[r²SCAN] ZrGaSb (No. 43): computed Eg (with SOC) = 0.00 eV
[r²SCAN] Ca₃AuSi₂ (No. 14): computed Eg (with SOC) = 0.00 eV
[r²SCAN] ScHfRh (P4/nmm): computed Eg (with SOC) = 0.00 eV
[r²SCAN] Ti₅Au₂Si₂ (No. 64): computed Eg (with SOC) = 0.00 eV
[HSE06] CaHfPt₂As₂ (No. 194): computed Eg (with SOC) = 0.00 eV
[r²SCAN+rVV10] KTl2Cu2Br7 (I4/mmm): computed Eg (with SOC) = 0.00 eV
[r²SCAN] TiPt12Zn3 (P4/mmm): computed Eg (with SOC) = 0.00 eV
[r²SCAN+rVV10] Rb₂LiEuI₆ (No. 225): computed Eg (with SOC) = 0.00 eV
[r²SCAN] Ta₅Nb₂Co₆ (No. 166): computed Eg (with SOC) = 0.00 eV
[r²SCAN] CeHg₃ (No. 194): computed Eg (with SOC) = 0.00 eV
[r²SCAN] MgHf₂C (No. 166): computed Eg (with SOC) = 0.00 eV
[r²SCAN] Mg₅PdAu₂In₂ (No. 127): computed Eg (with SOC) = 0.00 eV
[r²SCAN] BaHfZn₄ (No. 191): computed Eg (with SOC) = 0.00 eV
[r²SCAN] BaPt3P (P4/nmm): computed Eg (with SOC) = 0.00 eV
[r²SCAN] Ir5Pt (Cmmm): computed Eg (with SOC) = 0.00 eV
[r²SCAN+rVV10] VSe4I (C2/c): computed Eg (with SOC) = 0.00 eV
[HSE06] CaPtAuSb₂ (No. 11): computed Eg (with SOC) = 0.00 eV
[r²SCAN] Er₂NiSn₆ (No. 65) (remark: 4f levels left out): computed Eg (with SOC) = 0.00 eV
[r²SCAN+rVV10] CmBr₄ (No. 2): computed Eg (with SOC) = 2.29 eV
[r²SCAN] Heusler Pd₂HfIn: computed Eg (with SOC) = 0.00 eV; vs observed: band gap 0 eV (Heusler, a metal, no gap)
[HSE06] SbTe₂ (No. 64): computed Eg (with SOC) = 0.00 eV
[r²SCAN] Au₈Zn₂Al₃ (No. 65): computed Eg (with SOC) = 0.00 eV
[HSE06] TaNbCSe2 (P3m1): computed Eg (with SOC) = 0.00 eV
[HSE06] Ta₂Te₃ (No. 12): computed Eg (with SOC) = 0.00 eV